Calculated properties

Calculations on Zr3S2Se3Te (space group Cm) with rVV10 yield a cell volume per atom of 26.3 A^3/atom.